SG4 run on AgCu4Zn5 (P4/mmm), (110) surface plane, 6.0 Å film finished: work function = 4.45 eV
r²SCAN+SOC run on Hf2CBi (P63/mmc), (11-20) surface plane, 3.4 Å film finished: work function = 4.36 eV
DFT-HSE06 run on YScAs (P4/nmm), (100) surface, 12.2 Å film finished: work function = 3.41 eV
r²SCAN+SOC run on Hf2TiTe6, sheet finished: work function = 4.92 eV
rev-vdW-DF2 run on Ta2Pd (Fmmm), (001) surface, 12.8 Å film finished: work function = 5.19 eV
DFT-r2SCAN run on Hf3ZrC2N2 (C2/m), (010) surface plane, 4.9 Å film finished: work function = 3.33 eV
DFT-r2SCAN run on platinum (I4/mmm), (110) surface plane, 11.9 Å film finished: work function = 5.61 eV [measured: Pt (Fm-3m): work function = 5.84 eV (single crystal, (110) face, field emission)]
vdW-DF-cx run on In2V2O7 (C2/m), (110) surface plane, 5.1 Å film finished: work function = 5.24 eV